First-principles data

Ir₅Au [P4/mmm]; DFT (r2SCAN); elastic stiffness c33: 428.4 GPa; elastic stiffness c44: 137.7 GPa; isotropic Poisson ratio (VRH): 0.297; longitudinal sound velocity vl (polycrystalline): 4.844 km/s; speed of sound (shear waves, polycrystal): 2.601 km/s; elastic-constant Debye temperature TD: 352.1 K
MoFeIr2 [Pmmm]; DFT-LDA (remark: not the ground state); average DOS within approximately ±0.2 eV of the Fermi level: 0.851 states/eV per atom; average Fermi velocity: 3.907 10⁵ m/s; spin polarization near EF: 5.08 %; largest local spin magnetic moment μ_spin: 2.244 Bohr magnetons
Sr₂RuAgZn₆ [C2/m]; hybrid DFT (HSE06); computed band-gap energy: 0.00 eV
α-B [R-3m], +1.6% uniaxial strain along [11-20], other dimensions held; MACE-MPA-0 (machine-learned potential); E_strain: 1.897 meV atom⁻¹; σ (uniaxial, tension positive): 5.195 GPa